Relaxed structures from a DFT study of these cases:
- an As vacancy with added S near the interface of Al2O3 on As-terminated In0.5Ga0.5As(001)
- an As vacancy near the interface of Al2O3 on As-terminated In0.5Ga0.5As(001)

They can include metastable forms and reference structures, such as a clean host or a free molecule. Learned potentials proposed many of the starting structures, and made any amorphous part.

A periodic cell (Al58As55Ga24H4In24O81S, net moment 1 μB), relaxed in r2SCAN:
247
Lattice="11.849 0 0 0 11.7451 0 -0.5169 -0.4714 31.2563" pbc="T T T"
As 4.046 4.764 0.165
As 0.953 0.669 0.258
As 8.16 7.677 0.282
As 8.395 1.839 0.384
As 10.64 4.75 0.426
H 5.252 5.657 0.403
As 0.641 6.442 0.52
As 3.524 9.34 0.63
As 9.686 9.598 0.659
In 5.918 2.749 1.335
In 11.797 2.677 1.594
In 5.849 8.692 1.552
Ga 2.728 11.459 1.625
Ga 8.721 11.628 1.814
Ga 2.631 5.725 1.897
Ga 9.019 5.847 1.895
In 11.751 8.551 1.915
As 4.234 1.315 2.936
As 7.385 4.272 3.027
As 10.202 1.298 3.245
As 4.233 7.166 3.185
As 7.33 10.117 3.23
As 1.462 4.077 3.281
As 1.466 10.088 3.315
As 10.17 7.222 3.526
Ga 2.942 2.696 4.614
Ga 8.732 2.781 4.566
In 5.779 5.633 4.619
In 5.71 11.642 4.597
Ga 2.875 8.607 4.685
In 11.769 5.589 4.774
Ga 8.695 8.69 4.78
In 11.71 11.552 4.756
As 1.535 1.28 6.143
As 7.365 1.317 6.084
As 4.222 4.176 6.149
As 7.319 7.153 6.148
As 4.194 10.134 6.143
As 10.057 4.191 6.165
As 1.502 7.146 6.166
As 10.087 10.123 6.227
In -0.121 2.738 7.572
In 5.81 2.741 7.626
Ga 2.844 5.665 7.585
Ga 8.717 5.717 7.595
In 11.717 8.608 7.618
In 5.769 8.653 7.62
Ga 2.84 11.564 7.629
Ga 8.715 11.621 7.595
As 4.2 1.287 9.117
As 10.101 1.307 9.067
As 1.451 4.237 9.065
As 7.365 4.26 9.098
As 4.171 7.147 9.07
As 10.079 7.172 9.094
As 1.458 10.099 9.094
As 7.375 10.142 9.085
Ga 2.819 2.781 10.519
Ga 8.756 2.796 10.509
In 11.666 5.674 10.527
Ga 2.807 8.594 10.527
Ga 8.734 8.682 10.548
In -0.157 11.578 10.526
In 5.74 5.705 10.568
In 5.804 11.583 10.591
As 1.413 1.361 11.981
As 7.397 1.387 12.027
As 10.102 4.197 12.042
As 1.39 7.152 12.002
As 7.338 7.206 12.005
As 4.21 10.036 11.985
As 10.114 10.149 12.048
As 4.154 4.215 12.066
Ga 2.817 -0.171 13.276
Ga 8.689 5.699 13.395
Ga 8.791 -0.034 13.467
Ga 2.701 5.657 13.461
In -0.158 8.636 13.503
In -0.146 2.773 13.568
In 5.817 2.816 13.563
In 5.788 8.634 13.571
As 4.158 1.192 14.807
As 1.489 10.226 14.821
As 4.029 7.116 14.901
As 9.993 7.134 14.879
As 7.446 10.265 14.886
As 7.352 4.406 15.046
As 10.132 1.365 15.141
As 1.377 4.248 15.125
Ga 2.857 2.601 16.315
Ga 2.895 8.822 16.277
Ga 8.81 8.78 16.311
In 5.676 -0.231 16.388
Ga 8.706 2.942 16.499
In 5.542 5.726 16.512
In 11.528 5.784 16.504
In -0.142 11.442 16.489
As 0.79 7.965 17.514
As 6.61 7.961 17.511
S 1.876 0.813 17.711
As 4.574 3.556 17.72
H 8.433 0.348 17.772
As 7.319 1.377 17.788
As 10.692 9.472 17.949
As 4.705 9.559 17.868
As 9.972 4.535 18.265
H 1.11 7.687 18.969
Al 3.004 3.991 19.39
O 9.609 -0.219 19.746
O 1.396 4.688 19.739
O 6.865 5.916 19.828
Al 1.54 1.083 19.947
O -0.027 1.99 19.901
Al -0.178 3.78 19.869
Al 6.909 7.866 19.914
Al 8.619 5.733 19.993
Al 7.433 1.769 20.223
O 6.94 9.642 20.18
O 4.52 0.348 20.28
O 2.747 2.435 20.35
O 8.763 7.512 20.395
Al 10.39 1.091 20.496
O 9.106 2.363 20.533
O 3.803 5.184 20.532
Al 8.331 10.697 20.519
Al 5.634 10.842 20.647
O 6.04 2.789 20.713
Al 4.434 1.957 20.754
Al 5.452 5.776 20.871
O 7.125 0.186 20.974
Al 2.117 5.865 21.024
O 1.128 -0.132 21.12
O 5.435 7.546 21.075
O 2.623 7.544 21.383
O 11.143 3.871 21.601
O 8.725 4.991 21.625
O 0.367 6.42 21.571
Al 9.833 8.27 21.66
O -0.318 8.927 21.793
O 9.12 9.9 21.882
Al 9.3 3.348 22.035
Al 4.125 8.349 22.008
O 4.731 10.064 22.025
O 10.524 0.803 22.269
Al 1.068 7.898 22.347
Al 0.637 10.45 22.297
O 4.299 2.721 22.444
O 6.2 5.149 22.394
Al 6.11 3.348 22.459
O 1.968 4.822 22.509
Al 0.154 5.038 22.624
O 7.749 2.59 22.653
Al 7.882 5.927 22.941
Al 2.714 3.33 22.956
O 9.272 7.193 22.988
O 1.925 9.451 22.981
Al 9.709 10.871 23.236
Al 11.395 1.916 23.345
O 1.236 2.487 23.357
Al 4.772 11.014 23.589
O 5.854 0.797 23.727
O 10.065 3.049 23.691
O 4.08 7.739 23.707
O 11.403 10.752 23.777
O 8.46 0.084 24.018
Al 7.43 1.528 24.043
O 1.203 7.36 24.048
O 3.515 0.554 24.145
O 7.063 7.131 24.18
O 6.051 3.175 24.3
O 11.411 5.219 24.307
O 8.256 4.884 24.411
O 6.124 10.078 24.381
Al 4.625 1.951 24.522
Al 2.553 8.613 24.545
O 9.039 9.492 24.52
Al 8.777 7.767 24.612
O 3.242 3.344 24.694
Al 5.378 7.206 24.775
O 3.747 9.995 24.836
Al 9.923 4.346 24.925
O -0.066 1.401 25.002
Al 7.705 10.507 24.986
Al 6.646 4.594 25.162
Al 1.459 2.383 25.272
O 5.115 5.507 25.302
Al 0.776 6.165 25.29
Al -0.169 -0.289 25.381
Al 2.996 -0.284 25.687
O 7.819 1.662 25.864
Al 3.588 4.675 25.877
O 2.422 5.922 25.906
O 9.526 6.999 25.945
O 1.328 10.758 25.916
Al 5.31 9.873 25.998
O 2.437 1.316 26.303
O 4.931 1.996 26.324
O 0.913 3.683 26.262
O 5.317 8.116 26.296
O 2.206 8.46 26.302
O 10.277 0.05 26.461
O 9.812 3.474 26.451
Al 9.481 1.679 26.61
O 7.096 10.267 26.609
O 6.794 4.064 26.803
Al 6.527 2.304 26.927
O 0.249 6.768 26.858
O 4.398 11.131 26.873
Al 10.539 7.578 27.244
O 11.114 9.276 27.244
Al 1.109 9.576 27.337
O 3.432 3.887 27.486
Al 2.089 7.001 27.47
Al 3.44 2.067 27.579
Al 1.069 3.692 27.996
Al 5.181 7.636 28.03
Al 10.597 10.842 27.983
O 3.798 6.553 28.189
Al 9.658 3.716 28.327
Al 7.671 10.03 28.28
O 9.332 1.944 28.365
Al 6.723 4.869 28.381
O 6.565 6.606 28.417
O 8.396 8.472 28.368
O 0.438 11.155 28.356
O 1.802 2.149 28.634
O 6.852 2.073 28.624
Al 4.723 11.239 28.65
O 11.317 4.119 28.699
O 1.616 5.368 28.668
O 1.742 8.467 28.65
O 9.029 11.119 28.714
O 8.436 4.931 28.774
O 10.324 6.771 28.832
O 4.681 9.175 28.756
O 4.408 1.352 28.899
Al 3.571 4.962 29.01
O 6.517 11.189 29.02
Al 8.422 6.872 29.115
O 5.349 4.164 29.2
O 2.944 11.042 29.168
Al 7.997 0.801 29.297
Al 1.52 0.463 29.369
Al -0.126 5.745 29.385
Al 3.041 9.282 29.579
Al 5.505 2.438 29.807
H 9.564 9.386 30.487

A periodic cell (Al58As55Ga24H4In24O81S, charge +1), relaxed in r2SCAN:
247
Lattice="11.849 0 0 0 11.7451 0 -0.5169 -0.4714 31.2563" pbc="T T T"
As 0.916 0.73 0.228
As 7.953 2.071 0.249
As 4.137 4.72 0.22
As 8.113 7.749 0.261
As 10.646 4.847 0.418
H 5.248 5.739 0.414
As 0.67 6.513 0.519
As 3.461 9.351 0.639
As 9.599 9.707 0.646
In 11.801 2.759 1.566
In 5.787 8.728 1.561
Ga 2.642 11.468 1.607
In 5.721 2.941 1.696
Ga 8.522 0.008 1.757
Ga 2.623 5.723 1.92
Ga 9.001 5.949 1.87
In 11.686 8.622 1.901
As 4.099 1.307 3.018
As 10.084 1.393 3.118
As 7.386 4.423 3.12
As 4.185 7.201 3.193
As 7.25 10.177 3.217
As 1.414 4.116 3.304
As 1.395 10.141 3.317
As 10.13 7.294 3.527
Ga 8.69 2.839 4.581
In 5.654 11.671 4.645
Ga 2.846 2.729 4.681
In 5.715 5.726 4.698
Ga 2.809 8.647 4.684
In 11.587 11.63 4.676
In 11.718 5.649 4.779
Ga 8.648 8.761 4.777
As 1.42 1.303 6.139
As 7.322 1.369 6.084
As 4.167 4.211 6.169
As 10.021 4.237 6.167
As 1.454 7.19 6.172
As 7.283 7.236 6.172
As 4.128 10.159 6.154
As 10.037 10.193 6.211
Ga 8.668 -0.075 7.604
In 5.766 2.781 7.645
In 11.674 2.787 7.604
Ga 2.795 5.709 7.602
Ga 8.672 5.762 7.603
In 11.666 8.666 7.611
Ga 2.761 11.594 7.625
In 5.717 8.709 7.655
As 4.143 1.314 9.1
As 10.054 1.345 9.078
As 1.41 4.279 9.075
As 7.325 4.302 9.101
As 4.129 7.181 9.078
As 10.041 7.217 9.084
As 1.407 10.133 9.102
As 7.336 10.194 9.094
In 11.649 -0.128 10.539
Ga 2.782 2.813 10.522
Ga 8.714 2.835 10.52
In 11.624 5.721 10.534
Ga 2.766 8.628 10.536
In 5.753 -0.118 10.597
In 5.701 5.741 10.581
Ga 8.695 8.719 10.553
As 1.383 1.391 11.982
As 7.358 1.42 12.027
As 10.071 4.23 12.041
As 1.357 7.184 12.007
As 7.308 7.237 12.006
As 4.177 10.064 11.984
As 4.124 4.239 12.065
As 10.08 10.175 12.05
Ga 2.789 -0.143 13.279
Ga 8.661 5.728 13.399
Ga 8.756 -0.009 13.468
Ga 2.674 5.683 13.461
In -0.188 8.666 13.514
In -0.172 2.806 13.569
In 5.79 2.845 13.573
In 5.759 8.664 13.576
As 4.137 1.212 14.806
As 1.469 10.249 14.824
As 4.006 7.138 14.899
As 9.97 7.156 14.881
As 7.419 10.289 14.888
As 7.334 4.429 15.048
As 10.112 1.383 15.13
As 1.36 4.272 15.121
Ga 2.842 2.622 16.314
Ga 2.877 8.843 16.282
Ga 8.788 8.802 16.309
In 5.653 -0.209 16.397
Ga 8.693 2.956 16.495
In 5.521 5.746 16.51
In 11.514 5.804 16.5
In -0.16 11.466 16.491
As 0.773 7.983 17.51
As 6.596 7.973 17.506
S 1.873 0.83 17.703
As 4.574 3.563 17.707
H 8.431 0.353 17.758
As 7.317 1.384 17.785
As 10.674 9.491 17.945
As 4.694 9.572 17.873
As 9.984 4.525 18.254
H 1.092 7.705 18.966
Al 3.018 3.984 19.392
O 9.617 -0.222 19.74
O 1.411 4.682 19.74
O 6.876 5.909 19.816
Al 1.559 1.078 19.946
O -0.008 1.982 19.904
Al -0.162 3.772 19.863
Al 6.92 7.859 19.906
Al 8.63 5.723 19.974
Al 7.45 1.764 20.221
O 6.953 9.633 20.175
O 4.526 0.336 20.276
O 2.764 2.432 20.362
O 8.778 7.5 20.383
Al 10.407 1.082 20.491
O 9.126 2.355 20.524
O 3.819 5.17 20.54
Al 8.344 10.688 20.514
Al 5.645 10.831 20.636
O 6.049 2.783 20.71
Al 4.45 1.942 20.758
Al 5.468 5.766 20.866
O 7.136 0.178 20.967
Al 2.132 5.852 21.028
O 1.157 -0.145 21.114
O 5.452 7.535 21.074
O 2.639 7.529 21.391
O 11.159 3.866 21.596
O 8.741 4.98 21.605
O 0.383 6.409 21.583
Al 9.857 8.254 21.643
O -0.294 8.916 21.797
O 9.142 9.881 21.868
Al 9.326 3.343 22.021
Al 4.141 8.338 22.005
O 4.748 10.052 22.02
O 10.544 0.785 22.264
Al 0.671 10.437 22.29
O 6.224 5.142 22.391
Al 1.087 7.883 22.361
O 4.319 2.693 22.458
Al 6.132 3.341 22.453
O 1.982 4.8 22.509
O 7.771 2.581 22.632
Al 0.172 5.023 22.628
Al 2.722 3.305 22.946
Al 7.91 5.919 22.92
O 9.296 7.176 22.975
O 1.95 9.434 22.988
Al 9.748 10.844 23.215
Al 11.41 1.894 23.35
O 1.252 2.454 23.364
Al 4.797 10.994 23.582
O 5.884 0.779 23.711
O 10.086 3.036 23.683
O 4.102 7.733 23.708
O 11.438 10.745 23.771
O 8.485 0.039 23.987
Al 7.477 1.489 23.993
O 3.539 0.531 24.138
O 1.227 7.345 24.067
O 7.092 7.104 24.195
O 6.069 3.174 24.293
O 11.446 5.196 24.319
O 8.289 4.874 24.387
O 6.149 10.051 24.376
Al 4.644 1.937 24.479
Al 2.58 8.6 24.548
O 9.079 9.459 24.517
Al 8.819 7.734 24.61
O 3.251 3.325 24.689
Al 5.401 7.207 24.776
O 3.776 9.979 24.843
Al 9.944 4.337 24.915
O -0.063 1.396 25.023
Al 7.738 10.47 24.965
Al 6.665 4.62 25.117
Al 1.486 2.365 25.279
O 5.122 5.507 25.283
Al 0.803 6.146 25.308
Al -0.141 -0.306 25.377
Al 3.026 -0.301 25.686
O 7.895 1.671 25.789
Al 3.618 4.652 25.864
O 2.45 5.897 25.933
O 9.581 6.965 25.938
O 1.355 10.735 25.915
Al 5.339 9.86 25.995
O 2.463 1.292 26.311
O 4.955 1.956 26.284
O 0.955 3.657 26.289
O 5.342 8.103 26.311
O 2.241 8.437 26.309
O 9.85 3.468 26.447
O 10.303 0.017 26.462
Al 9.538 1.666 26.582
O 7.135 10.258 26.597
Al 6.569 2.313 26.787
O 6.809 4.08 26.76
O 0.289 6.731 26.898
O 4.423 11.106 26.885
Al 10.569 7.554 27.252
O 11.147 9.25 27.256
Al 1.14 9.551 27.334
O 3.523 3.857 27.477
Al 2.134 6.98 27.479
Al 3.504 2.035 27.568
Al 1.095 3.652 28.019
Al 5.207 7.615 28.044
Al 10.633 10.823 27.985
O 3.836 6.516 28.23
Al 9.692 3.698 28.304
O 8.438 8.445 28.342
Al 7.712 10.002 28.262
O 9.391 1.917 28.355
O 6.915 2.01 28.446
Al 6.757 4.843 28.356
O 6.592 6.58 28.424
O 0.476 11.133 28.36
O 1.866 2.131 28.646
O 11.345 4.094 28.715
O 1.675 5.298 28.712
O 1.776 8.444 28.654
O 9.064 11.101 28.73
Al 4.761 11.207 28.656
O 8.465 4.904 28.762
O 10.345 6.746 28.841
O 4.704 9.15 28.785
O 4.47 1.329 28.916
Al 3.62 4.895 29.001
O 6.56 11.151 29.015
Al 8.447 6.851 29.104
Al 8.014 0.789 29.219
O 5.434 4.091 29.233
O 2.98 11.034 29.187
Al 1.555 0.45 29.36
Al -0.095 5.724 29.381
Al 3.059 9.271 29.587
Al 5.683 2.349 29.721
H 9.517 9.438 30.476

A periodic cell (Al58As55Ga24H4In24O81S, charge +1), relaxed in HSE06:
247
Lattice="11.849 0 0 0 11.7451 0 -0.5169 -0.4714 31.2563" pbc="T T T"
As 0.917 0.719 0.228
As 4.157 4.721 0.218
As 7.962 2.064 0.25
As 8.12 7.745 0.272
As 10.659 4.834 0.411
H 5.26 5.751 0.408
As 0.666 6.5 0.514
As 3.456 9.327 0.641
As 9.6 9.69 0.654
In 11.814 2.752 1.562
In 5.791 8.729 1.555
Ga 2.654 11.461 1.599
In 5.723 2.934 1.69
Ga 8.533 0 1.759
Ga 2.63 5.721 1.908
Ga 9.008 5.934 1.865
In 11.693 8.611 1.893
As 4.111 1.3 3.014
As 10.098 1.387 3.113
As 7.389 4.408 3.112
As 4.198 7.196 3.183
As 7.252 10.172 3.211
As 1.417 4.116 3.296
As 1.399 10.132 3.305
As 10.142 7.283 3.518
Ga 8.699 2.829 4.579
In 5.661 11.664 4.642
Ga 2.851 2.724 4.676
In 5.723 5.719 4.688
Ga 2.815 8.639 4.677
In 11.598 11.62 4.668
In 11.725 5.644 4.776
Ga 8.655 8.752 4.769
As 1.422 1.296 6.133
As 7.325 1.362 6.081
As 4.138 10.152 6.149
As 4.178 4.207 6.161
As 10.033 4.231 6.163
As 1.456 7.185 6.169
As 7.287 7.227 6.165
As 10.049 10.185 6.203
Ga 8.676 -0.084 7.601
In 5.772 2.777 7.639
In 11.68 2.78 7.6
Ga 2.802 5.702 7.599
Ga 8.68 5.755 7.6
In 5.724 8.702 7.647
In 11.673 8.661 7.608
Ga 2.767 11.589 7.622
As 4.155 1.31 9.096
As 10.066 1.337 9.076
As 1.412 4.272 9.072
As 7.328 4.295 9.098
As 4.141 7.176 9.076
As 10.053 7.212 9.082
As 1.409 10.127 9.1
As 7.339 10.184 9.09
In 11.656 -0.134 10.539
Ga 2.788 2.808 10.522
Ga 8.719 2.826 10.518
In 11.632 5.716 10.532
Ga 2.773 8.623 10.535
In 5.761 -0.125 10.591
In 5.708 5.735 10.578
Ga 8.702 8.711 10.552
As 1.385 1.386 11.983
As 7.358 1.412 12.027
As 10.081 4.225 12.037
As 1.361 7.179 12.008
As 7.309 7.231 12.005
As 4.189 10.06 11.983
As 4.135 4.234 12.066
As 10.09 10.168 12.05
Ga 2.797 -0.147 13.279
Ga 8.664 5.719 13.397
Ga 8.76 -0.016 13.467
Ga 2.681 5.677 13.463
In -0.181 8.66 13.515
In -0.169 2.801 13.567
In 5.792 2.836 13.575
In 5.763 8.658 13.574
As 4.145 1.208 14.815
As 1.476 10.241 14.823
As 4.02 7.134 14.902
As 9.98 7.147 14.879
As 7.418 10.278 14.889
As 10.119 1.378 15.128
As 1.358 4.268 15.122
As 7.333 4.42 15.05
Ga 2.839 2.62 16.321
Ga 2.884 8.836 16.285
Ga 8.794 8.792 16.304
In 5.663 -0.215 16.397
Ga 8.7 2.952 16.5
In 5.525 5.739 16.512
In 11.516 5.8 16.502
In -0.149 11.465 16.477
As 0.763 7.986 17.497
As 6.595 7.969 17.506
S 1.86 0.832 17.703
As 4.586 3.554 17.711
H 8.442 0.347 17.759
As 7.324 1.374 17.788
As 10.681 9.495 17.922
As 4.709 9.567 17.87
As 9.996 4.516 18.259
H 1.08 7.708 18.951
Al 3.028 3.968 19.403
O 9.616 -0.226 19.747
O 1.423 4.665 19.753
O 6.883 5.905 19.825
O -0.007 1.97 19.914
Al -0.153 3.759 19.875
Al 6.923 7.849 19.909
Al 1.556 1.062 19.951
Al 8.636 5.717 19.983
Al 7.456 1.746 20.227
O 6.959 9.622 20.184
O 4.537 0.319 20.284
O 2.773 2.408 20.363
O 8.784 7.492 20.387
Al 10.408 1.073 20.502
O 9.128 2.346 20.531
O 3.828 5.158 20.547
Al 8.348 10.68 20.519
Al 5.652 10.817 20.646
O 6.055 2.761 20.718
Al 4.457 1.923 20.761
Al 5.475 5.757 20.872
O 7.14 0.163 20.972
Al 2.144 5.835 21.041
O 1.147 -0.165 21.112
O 5.456 7.523 21.081
O 2.646 7.515 21.397
O 11.168 3.854 21.606
O 8.749 4.968 21.61
O 0.4 6.388 21.593
Al 9.85 8.245 21.652
O -0.297 8.891 21.805
O 9.15 9.875 21.871
Al 9.331 3.331 22.027
Al 4.146 8.326 22.012
O 4.753 10.039 22.029
O 10.55 0.781 22.27
Al 0.66 10.418 22.288
O 6.232 5.124 22.393
Al 1.093 7.866 22.364
O 4.326 2.678 22.459
Al 6.138 3.322 22.456
O 1.996 4.785 22.517
O 7.776 2.567 22.64
Al 0.189 5.003 22.638
Al 7.913 5.899 22.926
Al 2.735 3.29 22.95
O 9.28 7.169 22.978
O 1.941 9.42 22.987
Al 9.742 10.824 23.232
Al 11.421 1.888 23.346
O 1.261 2.451 23.365
Al 4.798 10.982 23.591
O 5.888 0.767 23.724
O 10.095 3.026 23.684
O 4.104 7.727 23.714
O 11.432 10.732 23.775
O 8.482 0.025 23.998
Al 7.479 1.479 24.001
O 3.549 0.518 24.145
O 1.233 7.33 24.068
O 7.087 7.074 24.211
O 6.075 3.162 24.297
O -0.395 5.184 24.327
O 8.297 4.862 24.393
O 6.141 10.038 24.386
Al 4.651 1.923 24.488
Al 2.577 8.59 24.546
O 9.061 9.447 24.512
Al 8.809 7.721 24.613
O 3.259 3.311 24.69
Al 5.395 7.192 24.783
O 3.772 9.969 24.847
Al 9.952 4.318 24.915
O -0.043 1.383 25.01
Al 7.727 10.459 24.968
Al 6.664 4.616 25.112
Al 1.498 2.352 25.277
O 5.116 5.492 25.281
Al 0.807 6.143 25.314
Al -0.133 -0.31 25.376
Al 3.03 -0.311 25.689
O 7.898 1.665 25.794
Al 3.612 4.638 25.868
O 2.45 5.888 25.939
O 9.586 6.976 25.94
O 1.357 10.729 25.92
Al 5.335 9.844 26.002
O 2.473 1.282 26.311
O 4.959 1.951 26.288
O 0.972 3.64 26.289
O 5.338 8.088 26.316
O 2.229 8.427 26.302
O 9.855 3.455 26.449
O 10.321 0.026 26.467
Al 9.533 1.662 26.593
O 7.13 10.24 26.599
Al 6.571 2.316 26.784
O 6.81 4.08 26.756
O 0.292 6.724 26.905
O 4.424 11.093 26.886
Al 10.573 7.551 27.255
O 11.148 9.246 27.261
Al 1.139 9.543 27.334
O 3.522 3.846 27.48
Al 2.138 6.977 27.477
Al 3.506 2.026 27.57
Al 1.106 3.64 28.017
Al 5.207 7.604 28.05
Al 10.641 10.822 27.984
O 3.834 6.507 28.233
Al 9.695 3.694 28.309
Al 7.713 9.996 28.262
O 9.39 1.916 28.36
O 6.919 2.006 28.44
Al 6.759 4.836 28.355
O 6.59 6.571 28.433
O 8.431 8.441 28.36
O 0.483 11.118 28.365
O 1.873 2.118 28.645
O 1.788 8.442 28.647
O 11.352 4.085 28.705
O 1.679 5.283 28.716
O 9.066 11.098 28.719
Al 4.766 11.201 28.654
O 8.466 4.899 28.76
O 10.345 6.738 28.837
O 4.71 9.14 28.787
O 4.475 1.32 28.914
Al 3.618 4.885 28.998
O 6.564 11.147 29.012
Al 8.446 6.846 29.11
Al 8.013 0.783 29.214
O 5.438 4.081 29.229
O 2.992 11.027 29.195
Al 1.563 0.439 29.363
Al -0.094 5.714 29.371
Al 3.066 9.265 29.588
Al 5.689 2.341 29.713
H 9.5 9.434 30.483

A periodic cell (Al58As55Ga24H4In24O81S, charge -1), relaxed in HSE06:
247
Lattice="11.849 0 0 0 11.7451 0 -0.5169 -0.4714 31.2563" pbc="T T T"
As 7.941 2.094 0.131
As 4.214 4.841 0.25
As 0.903 0.771 0.251
H 5.315 5.886 0.34
As 8.132 7.837 0.269
As 10.789 5.068 0.459
As 0.798 6.728 0.53
As 9.628 9.782 0.624
As 3.475 9.444 0.656
In 0.028 2.889 1.513
In 5.831 8.855 1.528
In 5.809 3.07 1.628
Ga 2.704 11.599 1.59
Ga 8.557 0.123 1.686
Ga 2.713 5.889 1.921
Ga 9.059 6.103 1.879
In 11.744 8.793 1.9
As 4.182 1.457 2.98
As 10.13 1.536 3.05
As 7.459 4.544 3.086
As 4.269 7.357 3.195
As 7.296 10.318 3.177
As 1.478 4.261 3.263
As 1.46 10.296 3.318
As 10.205 7.45 3.522
In 5.724 0.08 4.613
In 11.646 0.068 4.633
Ga 2.922 2.886 4.641
Ga 8.767 2.979 4.552
In 5.81 5.876 4.667
Ga 2.881 8.805 4.68
Ga 8.712 8.93 4.748
In -0.052 5.795 4.751
As 1.474 1.486 6.099
As 7.384 1.53 6.056
As 4.244 4.378 6.126
As 10.098 4.393 6.139
As 7.354 7.404 6.143
As 4.204 10.331 6.137
As 1.519 7.344 6.151
As 10.109 10.371 6.171
Ga 2.821 0.041 7.587
Ga 8.743 0.099 7.583
In -0.098 2.966 7.597
In 5.839 2.964 7.61
Ga 2.881 5.877 7.581
Ga 8.756 5.939 7.572
In -0.109 8.847 7.573
In 5.804 8.887 7.635
As 4.215 7.362 9.05
As 10.123 7.405 9.046
As 4.199 1.52 9.052
As 10.134 1.517 9.059
As 1.484 4.468 9.059
As 7.395 4.489 9.058
As 1.467 10.33 9.054
As 7.412 10.378 9.074
In -0.128 0.044 10.541
In 5.81 0.096 10.539
Ga 2.85 3.005 10.523
Ga 8.784 3.027 10.488
In -0.132 5.939 10.515
Ga 2.848 8.842 10.484
Ga 8.8 8.917 10.541
In 5.801 5.94 10.562
As 4.262 10.278 11.925
As 1.461 1.561 11.972
As 7.404 1.614 11.97
As 10.169 4.422 11.976
As 4.207 4.459 12.043
As 7.408 7.44 11.977
As 1.399 7.481 11.959
As 10.164 10.359 12.068
Ga 2.828 -0.019 13.288
Ga 8.791 5.929 13.359
Ga 2.755 6.003 13.354
Ga 8.825 0.224 13.451
In -0.17 2.922 13.536
In 5.894 3.057 13.548
In 5.88 8.931 13.514
In -0.061 8.949 13.627
As 4.237 1.362 14.765
As 4.091 7.476 14.804
As 1.376 4.574 14.905
As 10.09 7.333 14.889
As 7.517 10.478 14.897
As 7.44 4.666 14.986
As 1.518 10.576 14.98
As 10.191 1.478 15.112
Ga 3.184 3.246 15.831
In 5.674 6.155 16.35
Ga 8.988 9.042 16.344
Ga 2.939 9.061 16.318
In 5.802 0.037 16.432
Ga 8.796 3.103 16.374
In -0.243 5.958 16.543
In 0.217 0.336 16.945
As 4.784 3.984 17.422
As 0.892 8.121 17.503
As 6.713 8.217 17.566
H 8.482 0.612 17.799
As 7.375 1.659 17.771
As 10.833 9.65 17.94
As 4.847 9.835 17.962
As 10.165 4.454 18.207
H 1.26 7.821 18.94
S 3.277 1.428 18.963
Al 3.183 3.763 19.141
O 1.55 4.281 19.726
O 6.947 5.686 19.693
O 9.589 11.336 19.69
O 0.018 1.715 19.931
Al -0.078 3.503 19.857
Al 8.707 5.554 19.898
Al 6.914 7.634 19.921
Al 7.352 1.692 20.261
Al 1.543 0.895 20.42
O 8.778 7.307 20.354
O 6.949 9.356 20.378
Al 8.295 10.51 20.43
Al 10.382 0.861 20.486
O 9.109 2.163 20.466
O 3.887 4.785 20.501
O 7.043 -0.003 20.638
Al 5.54 5.416 20.736
Al 5.572 10.537 20.709
O 5.88 2.605 20.778
O 5.443 7.167 20.999
Al 4.264 1.701 21.125
Al 2.202 5.437 21.062
O 0.891 11.228 21.142
O 2.652 7.143 21.404
O 2.476 1.896 21.524
O 8.814 4.792 21.524
O 0.424 6.06 21.534
O 4.676 0.092 21.588
O 11.172 3.593 21.576
Al 9.736 8.093 21.656
O 9.147 9.768 21.815
O 11.453 8.554 21.872
Al 9.333 3.135 21.955
Al 4.152 7.927 21.991
O 4.679 9.57 21.958
O 10.43 0.642 22.293
O 6.3 4.961 22.329
Al 1.07 7.542 22.325
Al 0.504 10.088 22.343
O 7.727 2.372 22.527
Al 6.112 3.186 22.526
O 1.97 4.462 22.561
Al 0.196 4.722 22.634
O 4.4 2.669 22.747
Al 7.936 5.663 22.823
O 1.831 9.143 22.946
Al 2.58 2.875 22.988
O 9.041 7.071 22.963
Al 9.636 10.704 23.207
Al 4.685 10.991 23.299
Al 11.223 1.689 23.481
O 1.012 2.268 23.649
O 9.97 2.893 23.662
O 4.013 7.502 23.74
O 11.318 10.586 23.802
O 5.898 0.709 23.938
O 8.407 -0.079 23.961
Al 7.481 1.439 24.039
O 3.484 0.478 24.137
O 1.202 7.079 24.053
O 5.992 9.952 24.232
O 8.338 4.758 24.313
O 11.421 5.004 24.298
O 6.229 3.121 24.401
Al 4.627 1.866 24.518
O 6.943 6.73 24.456
Al 2.502 8.422 24.501
O 8.865 9.293 24.453
Al 8.636 7.564 24.643
O 3.074 3.14 24.784
O 3.617 9.868 24.755
Al 9.917 4.202 24.88
Al 5.225 7.011 24.877
Al 7.558 10.374 24.864
Al 6.686 4.734 25.087
O 11.376 1.296 25.254
O 4.985 5.318 25.333
Al 0.764 5.934 25.323
Al 1.374 2.284 25.416
Al -0.31 11.257 25.429
Al 2.935 11.342 25.617
O 7.985 1.615 25.776
Al 5.178 9.772 25.837
Al 3.514 4.472 25.887
O 9.518 6.872 25.934
O 1.24 10.658 25.912
O 2.396 5.763 25.998
O 4.911 1.979 26.319
O 5.189 8.028 26.317
O 2.117 8.322 26.269
O 2.359 1.155 26.363
O 9.836 3.415 26.43
O 0.835 3.581 26.386
O 10.132 -0.279 26.491
Al 9.683 1.538 26.468
O 6.985 10.139 26.501
Al 6.598 2.36 26.624
O 6.863 4.127 26.725
O 4.321 11.002 26.811
O 0.233 6.575 26.892
Al 10.545 7.41 27.223
O 11.109 9.096 27.28
Al 1.077 9.454 27.316
O 3.393 3.756 27.539
Al 2.059 6.891 27.469
Al 3.446 1.942 27.563
Al 10.531 10.64 28.014
Al 1.029 3.576 28.107
Al 5.13 7.553 28.054
Al 9.626 3.605 28.228
Al 7.601 9.948 28.163
O 9.414 1.802 28.268
O 6.908 1.987 28.309
Al 6.72 4.779 28.349
O 3.758 6.451 28.259
O 8.322 8.396 28.325
O 0.363 11.014 28.39
O 6.521 6.516 28.463
O 1.745 8.374 28.637
Al 4.694 11.125 28.567
O 1.787 2.034 28.675
O 8.97 10.991 28.746
O 11.252 3.997 28.768
O 8.421 4.818 28.797
O 1.591 5.196 28.81
O 10.269 6.683 28.841
O 4.649 9.092 28.798
O 4.425 1.234 28.89
O 6.486 11.127 28.911
Al 3.541 4.831 29.01
Al 7.995 0.752 29.067
Al 8.381 6.812 29.087
O 2.903 10.968 29.124
O 5.386 4 29.189
Al 1.47 0.358 29.326
Al -0.231 5.617 29.469
Al 5.685 2.254 29.579
Al 3.003 9.226 29.567
H 9.528 9.484 30.45
